Computed values

Formula & Symmetry & System & Method & Calculated smallest direct gap [eV] & observed \\
\hline
AlBNP & R3m & +4.5% shear strain between [1-100] and [0001] & vdW-DF2 & 1.897 & - \\
ZrO2 & P42/nmc & at 5 GPa & DFT-PBEsol & 4.133 & ZrO2 (tetragonal, P42/nmc): smallest direct gap 5.87 eV (film, nanostructure, 5 nm layers in Al2O3 nanolaminate, Al2O3 absorption subtracted, optical transmission and reflection) \\
rhombohedral LaAlO3 & R-3c & at 8 GPa & HSE06@PBE & 5.824 & LaAlO3 (perovskite, R-3c) at ambient pressure: band gap 5.6 eV \\
antifluorite potassium selenide & - & - & DFT-PBE & 2.236 & - \\